DFT results

Hf2Os4SnSi [P4/mmm]
functional: DFT (r2SCAN)
E_hull (compound itself excluded from the hull): 135 meV/atom

Zr9In4C6 [R-3m]
functional: DFT (r2SCAN)
ΔHf: -0.8 eV per atom

cubic RbKNaFeF6 [F-43m]
functional: r2SCAN+U
V/N: 15 Å^3/atom

fergusonite YNbO4 [C2/c]
functional: DFT-LDA
ΔHf: -3.5 eV per atom

monoclinic GeTeS(100) slab [P2_1/c]
functional: r2SCAN+rVV10
specific surface energy: 0.1 J/m^2

rhombohedral Pb2MgTeO6 [R3]
functional: DFT (r2SCAN)
ρ: 8.57 g/cc
E_hull (compound itself excluded from the hull): 2 meV/atom
E_coh: 4.28 eV per atom

AsP6 [P2]
functional: vdW-DF3-opt2
magnetic moment per atom: 0.0 μB per atom

tetragonal Pt5CuGe3 [I-4m2]
functional: DFT (r2SCAN)
ΔHf: -0.3 eV per atom

monoclinic CsPb5ScO12 [C2/m]
functional: G0W0@r2SCAN
computed Eg (G0W0): 2.09 eV

monoclinic Ta4WCN4 [C2]
functional: DFT (r2SCAN)
ρ: 15.11 g/cc
E_coh: 7.72 eV per atom
density of states at the Fermi level: 0.04 per eV per atom

PbTe [P63/mmc]
functional: HSE06 with spin-orbit coupling
bandgap calculated using HSE06 with SOC: 0.41 eV
signed inversion gap at the HSE06 level (positive if normal, negative if inverted): 0.41 eV

rhombohedral Zn6Al10B(0001) slab [R-3m]
functional: DFT (r2SCAN)
adsorption energy E_ads of H at the r2SCAN level: 0.25 eV
adsorption energy E_ads of N at the r2SCAN level: 0.05 eV
hydrogen adsorption energy minus nitrogen adsorption energy with the r2SCAN meta-GGA functional: 0.20 eV

monoclinic Ge2As4S9F2 [C2/m]
functional: HSE06+D3
computed energy band gap: 1.8 eV

VPd2 [Immm]
functional: DFT (r2SCAN)
average formation energy E_f for a vacancy set: 1.79 eV

monoclinic RbSbS3 [P2_1]
functional: r2SCAN+rVV10
ρ: 3.44 g/cc
E_hull (compound itself excluded from the hull): 40 meV/atom
E_coh: 3.23 eV per atom

triclinic Bi7Ta3O18 [P1]
functional: DFT (r2SCAN)
computed energy band gap: 3.0 eV